{"compound": "double perovskite La₂MgGeO₆", "system": "Li dopant on a Mg site (Li_Mg), defect formation energy minimized over growth conditions", "method": "r2SCAN with HSE06 band edges", "remark": "further charges may be stable", "defect formation energy ΔH_D,q (q = -1, E_F = E_V) [eV]": 2.25}
{"compound": "C₈H₁₂Br₂O₄", "space_group": "P2₁/c, monoclinic", "system": "H monovacancy (V_H), Wyckoff position 4e at (0.31, 0.06, 0.48), chemical potentials fixed by the host's decomposition products", "method": "r2SCAN+rVV10 with HSE06 band edges", "defect formation energy ΔH_D,q (q = +1, E_F = E_V) [eV]": 0.20, "defect formation energy ΔH_D,q (q = 0, E_F = E_V) [eV]": 1.53, "defect formation energy ΔH_D,q (q = -1, E_F = E_V) [eV]": 4.57}